DFT results

| compound | symmetry | case | functional | remark | theoretical electronic band gap [eV] |
|---|---|---|---|---|---|
| scheelite-type NaIO4 | I41/a | - | r2SCAN | - | 2.66 |
| Tm4N2S3 | C2/m | - | HSE06 | 4f levels left out | 2.34 |
| Al3SeS2Cl3 | Pmn21 | - | HSE06 | - | 4.70 |
| AuICl | Ibam | - | HSE06 | - | 1.08 |
| CuNi2TeO6 | P1 | - | r2SCAN | - | 0.45 |
| AlCdCsSe3 | C2 | - | HSE06 | - | 2.85 |
| La2ThTi2N6 | I4/mmm | no spin | r2SCAN | - | 0.57 |
| InLuCs2Cl6 | Fm-3m | - | HSE06 | - | 4.23 |
| CaBeH4 | Cmcm | - | PBE0 | - | 5.38 |
| SnMgNa2 | P63/mmc | - | HSE06 | - | 0.26 |
| NbTe2Br6 | P-1 | - | HSE06 | - | 1.29 |
| WVKF6 | Cm | - | r²SCAN+U | - | 2.55 |
| CdLaAsO | P4/nmm | - | DD-r²SCANH with spin-orbit coupling | - | 2.00 |
| CsGeF5 | P-62c | - | PBE | - | 5.64 |
| monoclinic YNa3Cl6 | P21/c | - | r²SCAN+rVV10 | - | 5.74 |
| RhSbO4 | P-421m | - | DD-r²SCANH with spin-orbit coupling | - | 2.42 |
| CuPbI3 | R-3 | - | r²SCAN+rVV10 | - | 2.30 |
| CaN6 | Fddd | - | HSE06 | - | 4.80 |
| Rb3As7 | P21/m | - | HSE06 | - | 1.99 |
| BiNa6H2Br | P63/mmc | - | DD-RSH-CAM with spin-orbit coupling | - | 2.48 |
| AuCuRb2Cl6 | I4/mmm | - | HSE06 | - | 0.61 |
| Ag3O4 | P21/c | - | PBE | - | 0.00 |
| TiMg2O4 | Imma | - | DD-r²SCANH | - | 6.43 |
| LaNa3S3 | Pm-3m | - | GW (G0W0@r²SCAN) | - | 3.29 |